DFT results

Q: What does DFT-r2SCAN give for an O atom (bonded to 1 In and 2 Ga; 2.60 Å from the defect) at an O vacancy (charge 0; the missing O was bonded to 2 Ga and 1 Zn; nearest metals Ga at 1.6 Å, Ga at 1.7 Å, Zn at 2.6 Å, Ga at 3.3 Å and Zn at 3.5 Å) in amorphous InGaZnO4 of low density (5.24 g/cm³) (remark: not checked against measurements; a learned potential made the glass; with the core hole its sign may differ)?
A: The O 1s binding energy shift in the initial-state approximation, relative to the O mean in the pristine film is 0.31 eV and the initial-state O 1s core-level binding energy shift relative to the same atom in the defect-free structure is -0.01 eV.

Task: estimate the DFT-r2SCAN result for an O atom (bonded to 2 Ga and 1 Zn; 3.65 Å from the defect) at interstitial H (charge +1; as a hydroxyl; nearest metals Zn at 2.5 Å, In at 2.5 Å, Ga at 2.5 Å, Zn at 2.6 Å and In at 2.7 Å) in amorphous In-Ga-Zn oxide (In:Ga:Zn = 1:3:2) (remark: not checked against measurements; a learned potential made the glass; without the cell's charged background, about 0.2 eV higher per unit of positive charge; with the core hole its sign may differ).
Answer: O 1s binding energy shift in the initial-state approximation, relative to the O mean in the pristine film 0.60 eV and initial-state O 1s core-level binding energy shift relative to the same atom in the defect-free structure -0.05 eV

Task: estimate the DFT-r2SCAN result for an O atom (bonded to 2 In and 2 Zn; 3.64 Å from the defect) at an O vacancy holding one H (charge +1; as H on metal; the missing O was bonded to 4 In; nearest metals In at 2.0 Å, In at 2.3 Å, In at 2.5 Å, In at 2.7 Å and In at 3.6 Å) in amorphous indium gallium zinc oxide with an atomic ratio of In:Ga:Zn = 2:1:1 (remark: not checked against measurements; a learned potential made the glass; without the cell's charged background, about 0.2 eV higher per unit of positive charge; with the core hole its sign may differ).
Answer: O 1s binding energy shift in the initial-state approximation, relative to the O mean in the pristine film 0.26 eV and initial-state O 1s core-level binding energy shift relative to the same atom in the defect-free structure 0.06 eV

Task: estimate the DFT-r2SCAN result for an O atom (bonded to 2 In and 2 Zn; 3.88 Å from the defect) at interstitial H (charge +1; as a hydroxyl; nearest metals Ga at 2.4 Å, Zn at 2.4 Å, Zn at 2.6 Å, Ga at 3.2 Å and Zn at 3.4 Å) in amorphous indium gallium zinc oxide with an atomic ratio of In:Ga:Zn = 1:3:6 (remark: not checked against measurements; a learned potential made the glass; without the cell's charged background, about 0.2 eV higher per unit of positive charge; with the core hole its sign may differ).
Answer: O 1s binding energy shift in the initial-state approximation, relative to the O mean in the pristine film 0.06 eV and initial-state O 1s core-level binding energy shift relative to the same atom in the defect-free structure 0.18 eV

Q: What does DFT-r2SCAN give for an O atom (bonded to 1 In, 1 Ga and 2 Zn; 3.49 Å from the defect) at interstitial H (charge +1; as a hydroxyl; nearest metals Ga at 2.3 Å, Ga at 2.5 Å, Ga at 2.5 Å, In at 2.6 Å and Zn at 3.0 Å) in amorphous indium gallium zinc oxide with an atomic ratio of In:Ga:Zn = 2:2:1 (remark: not checked against measurements; a learned potential made the glass; without the cell's charged background, about 0.2 eV higher per unit of positive charge; with the core hole its sign may differ)?
A: The O 1s binding energy shift in the initial-state approximation, relative to the O mean in the pristine film is 0.34 eV and the initial-state O 1s core-level binding energy shift relative to the same atom in the defect-free structure is 0.52 eV.

Q: What does DFT-r2SCAN give for an O atom (bonded to 1 Ga and 3 Zn; 2.97 Å from the defect) at an O vacancy (charge 0; the missing O was bonded to 4 Zn; nearest metals Zn at 1.5 Å, Zn at 1.7 Å, Zn at 2.0 Å, Zn at 2.1 Å and Zn at 2.8 Å) in amorphous ternary oxide containing gallium and zinc in a mole ratio of 1 to 5 (remark: not checked against measurements; a learned potential made the glass; with the core hole its sign may differ)?
A: The O 1s binding energy shift in the initial-state approximation, relative to the O mean in the pristine film is 0.54 eV and the initial-state O 1s core-level binding energy shift relative to the same atom in the defect-free structure is 0.05 eV.